First-principles data

Task: estimate the r2SCAN result for Mo-site Ti paired with S-site O in 2H-MoS$_2$ (2H phase, at the experimental lattice parameters, q = 0) (remark: such values missed their lab check, which had only other elements).
Answer: initial-state S 2p core-level binding energy shift relative to the pristine crystal for an atom 2.4 Å from the defect center -0.65 eV, initial-state E$_B$(defective) − E$_B$(pristine) for Mo 3d, averaged over 2 atoms 2.4 Å from the defect center 0.04 eV, initial-state E$_B$(defective) − E$_B$(pristine) for S 2p, averaged over 2 atoms 2.7 Å from the defect center -0.52 eV, initial-state E$_B$(defective) − E$_B$(pristine) for S 2p, averaged over 2 atoms 3.2 Å from the defect center -0.51 eV, initial-state E$_B$(defective) − E$_B$(pristine) for Mo 3d, averaged over 2 atoms 3.4 Å from the defect center -0.20 eV and initial-state E$_B$(defective) − E$_B$(pristine) for S 2p, averaged over 2 atoms 3.4 Å from the defect center -0.17 eV

Q: What does r2SCAN give for Zn-site Al in cubic ZnS (in the q = +1 charge state) (remark: such values missed their lab check, which had only other elements)?
A: The initial-state E$_B$(defective) − E$_B$(pristine) for S 2p, averaged over 4 atoms 2.3 Å from the defect center is 0.71 eV and the initial-state E$_B$(defective) − E$_B$(pristine) for Zn 2p, averaged over 11 atoms 3.8 Å from the defect center is 0.45 eV.